formula; case; functional; remark; result
aqueous cleavage of the Si-C bond of SiH-CH2 at a corner of the cage Si4(CH2)6, whose other corners bear H (a cluster model of SiC) by water; extra explicit H2O: 3, medium: pure water, mechanism: associative; LC-ωPBE-D3(BJ)/SMD//B3LYP-D4; "this method missed its lab check; in ωB97M-V/SMD it lies below a neighboring minimum, so is no barrier from that side"; Gibbs free energy of the first transition state (Si-O bond formation and 2 H transfers) relative to the separated reactants at 25 °C 189.3 kJ mol⁻¹
F⁻-induced cleavage of the Si-C bond of SiF₃-CH₂OH in water (cluster model of an as-deposited or plasma-treated low-k film); with 3 extra explicit water molecules and 1 M etchant, via an associative route; ωB97M-V/SMD//B3LYP-D4; "this method missed its lab check; no saddle was found, so a constrained structure stands in for it"; activation free energy from the separated reactants to the first transition state (Si–F bond formation) at 25 °C 27.8 kJ mol⁻¹
reaction of the F⁻ ion with SiH(SiH₃)F-H (a cluster model of Si) in water that breaks the Si-H bond; with 3 extra explicit water molecules and 1 M etchant, via an associative route; DLPNO-CCSD(T)/CBS//B3LYP-D4 plus ωB97M-V/SMD solvation; "this method missed its lab check; no saddle was found, so a constrained structure stands in for it"; activation free energy from the separated reactants to the first transition state (Si–F bond formation) at 25 °C 33.0 kJ mol⁻¹
aqueous reaction in which HF breaks the Ge-Ge bond of the Ge model cluster Ge(GeH₃)(OH)₂-GeH₃; with 4 extra explicit water molecules and 1 M etchant, via an associative route; ωB97M-V/C-PCM//B3LYP-D4; "this method missed its lab check; in ωB97M-V/SMD it lies below a neighboring minimum, so is no barrier from that side"; "Gibbs free energy of the first transition state (Ge-F bond formation and 2 H transfers) relative to the separated reactants at 25 °C 53.1 kJ mol⁻¹; ΔG(TS3, H transfer) vs. separated reactants at 25 °C 128.3 kJ mol⁻¹"
Hf–O bond cleavage in Hf(OH)₃-OHf(OH)₃ (a cluster model of HfO₂) by aqueous NH₂OH attacking through its O atom; plus 3 explicit H2O, etchant conc. 1 M, route beginning with attachment of the incoming group to the metal; ωB97M-V/C-PCM//B3LYP-D4; "this method missed its lab check; includes the metal's uptake of water; the metal may hold too few waters; forms with a further bridge, which can be much lower, were left out"; "activation free energy from the separated reactants to the first transition state (Hf–O bond formation) at 25 °C -102.0 kJ mol⁻¹; Gibbs free energy of the intermediate (bond intact, new non-water ligand on the metal) relative to the separated reactants at 25 °C -162.7 kJ mol⁻¹; free energy of the second transition state (Hf–O bond breaking) relative to the isolated reactants at 25 °C -98.1 kJ mol⁻¹; Gibbs energy ΔG of the post-reactive complex relative to the reactants at infinite separation (25 °C) -131.1 kJ mol⁻¹"
oxidation by aqueous H₂O₂ of the Si–Si bond in silicon modeled as a SiH(SiH₃)₂–SiH₃ cluster; microsolvated by 4 additional H2O, c(etchant) = 1 mol/L, oxidation in multiple steps; r²SCAN-D4/SMD//B3LYP-D4; "this method missed its lab check; no saddle was found, so a constrained structure stands in for it"; activation free energy from the separated reactants to the first transition state (Si–O bond formation) at 25 °C 91.4 kJ mol⁻¹
H₃PO₄-mediated In–O bond scission in [In(OH)₃–OSi(OH)₃]⁻ (In silicate cluster model) in water; plus 3 explicit H2O, etchant conc. 1 M, route beginning with attachment of the incoming group to the metal; LC-ωPBE-D3(BJ)/SMD//B3LYP-D4; "this method missed its lab check; includes the metal's uptake of water; the metal may hold too few waters; forms with a further bridge, which can be much lower, were left out"; "Gibbs energy of the first transition state relative to the separated reactants (In-O forms and In-O breaks, 25 °C) -35.0 kJ/mol; Gibbs energy ΔG of the post-reactive complex relative to the reactants at infinite separation (25 °C) -59.3 kJ mol⁻¹"
oxidation of the Si-Si bond of cluster-model silicon, SiF₃-SiF₃, by H₂O₂ in water; microsolvated by 3 additional H2O, c(etchant) = 1 mol/L, oxidation in multiple steps; ωB97M-V/C-PCM//B3LYP-D4; "this method missed its lab check; in ωB97M-V/SMD it lies below a neighboring minimum, so is no barrier from that side"; "activation free energy from the separated reactants to the first transition state (Si–O bond formation) at 25 °C 4.8 kJ mol⁻¹; Gibbs energy of the second transition state relative to the separated reactants (25 °C) 7.0 kJ/mol; G(TS4) − G(separated reactants), Si-O forms, H transfer, 25 °C -0.8 kJ mol⁻¹"
the aqueous cleavage of the In-O bond of In(OH)2(H2O)-OZn(OH)(H2O)2 (a cluster model of an oxide of In, Ga, Zn or Sn, such as IGZO or ITO) by HF with H3O⁺; 3 further explicit waters, etchant at 1 mol/L, its parts already together, a path on which the metal first binds the new group; ωB97M-V/SMD//B3LYP-D4; "this method missed its lab check; includes the metal's uptake of water; the metal may hold too few waters; forms with a further bridge, which can be much lower, were left out"; "activation free energy from the separated reactants to the first transition state (In–F bond formation) at 25 °C -91.2 kJ mol⁻¹; Gibbs free energy of the intermediate (bond intact, new non-water ligand on the metal) relative to the separated reactants at 25 °C -127.0 kJ mol⁻¹; ΔG‡ of the second TS (In–O scission with H transfer, 25 °C) measured from the separated reactants -78.9 kJ mol⁻¹; Gibbs energy ΔG of the post-reactive complex relative to the reactants at infinite separation (25 °C) -105.7 kJ mol⁻¹"
hydrolytic Si–H bond scission in Si(SiH₃)F₂–H promoted by the acid H₃O⁺ in aqueous solution (silicon cluster model); with 3 extra explicit water molecules and 1 M etchant, via an associative route; ωB97M-V/SMD//B3LYP-D4; "this method missed its lab check; no saddle was found, so a constrained structure stands in for it; probably too high, as the hydronium must stay beside the bond"; activation free energy from the separated reactants to the first transition state (Si–O bond formation) at 25 °C 53.4 kJ mol⁻¹
cleavage of the B–O bond in the borosilicate glass model cluster B(OH)₂-OSi(OH)₃ by aqueous HF; no additional explicit waters, 1 M etchant, associative pathway; r²SCAN-D4/SMD//B3LYP-D4; "this method missed its lab check; in ωB97M-V/SMD it lies below a neighboring minimum, so is no barrier from that side"; G_rel of the B–F bond-forming, H-transfer transition state TS1 (25 °C, zero at separated reactants) 58.7 kJ mol⁻¹
aqueous oxidation of the Si-Si bond of SiF3-SiH2BH3⁻ (a cluster model of boron-doped silicon) by H2O2; microsolvated by 3 additional H2O, c(etchant) = 1 mol/L, oxidation in multiple steps; ωB97M-V/C-PCM//B3LYP-D4; "this method missed its lab check; in ωB97M-V/SMD it lies below a neighboring minimum, so is no barrier from that side"; G_rel of the Si–O bond-forming, H-transfer transition state TS1 (25 °C, zero at separated reactants) 57.7 kJ mol⁻¹
Si-Si bond-breaking attack of HF₂⁻(aq) on the Si(SiH₃)F₂-SiH₃ cluster model of silicon; with 2 extra explicit water molecules and 1 M etchant, via an associative route; r²SCAN-D4/SMD//B3LYP-D4; "this method missed its lab check; in ωB97M-V/SMD it lies below a neighboring minimum, so is no barrier from that side"; "activation free energy from the separated reactants to the first transition state (Si–F bond formation) at 25 °C 19.6 kJ mol⁻¹; TS3 free energy relative to infinitely separated reactants (Si–O bond-forming step with 3 H transfers, T = 25 °C) 43.0 kJ mol⁻¹"
cleavage of the In–P bond by HF in water for the InCl₂(H₂O)-PH₂ cluster model of InP; plus 3 explicit H2O, etchant conc. 1 M, route beginning with attachment of the incoming group to the metal; r²SCAN-D4/SMD//B3LYP-D4; "this method missed its lab check; includes the metal's uptake of water; the metal may hold too few waters"; "ΔG‡ of the first step (H transfer) measured from the separated reactants at 25 °C 47.0 kJ mol⁻¹; ΔG_INT1 vs. separate reactants (bond unbroken, no new ligand other than H2O on the metal, 25 °C) 0.3 kJ mol⁻¹"
F⁻ attack on a Sn(OH)₃-OSn(OH)₃ cluster representing SnO₂ with Sn–O bond rupture in aqueous medium; plus 3 explicit H2O, etchant conc. 1 M, route beginning with attachment of the incoming group to the metal; ωB97M-V/C-PCM//B3LYP-D4; "this method missed its lab check; includes the metal's uptake of water; the metal may hold too few waters; forms with a further bridge, which can be much lower, were left out"; "G_rel of the Sn–F bond-forming, H-transfer transition state TS1 (25 °C, zero at separated reactants) -82.7 kJ mol⁻¹; Gibbs free energy of the intermediate (bond intact, new non-water ligand on the metal) relative to the separated reactants at 25 °C -142.2 kJ mol⁻¹; free energy of the second transition state (Sn–O bond breaking) relative to the isolated reactants at 25 °C -99.5 kJ mol⁻¹"
acid hydrolysis of the Si-O bond in Si(OH)₃-OH by aqueous H₃O⁺; with 4 extra explicit water molecules and 1 M etchant, via an associative route; ωB97M-V/SMD//B3LYP-D4; "this method missed its lab check; in ωB97M-V/SMD it lies below a neighboring minimum, so is no barrier from that side; probably too high, as the hydronium must stay beside the bond"; G_rel of the Si–O bond-forming, H-transfer transition state TS1 (25 °C, zero at separated reactants) 60.5 kJ mol⁻¹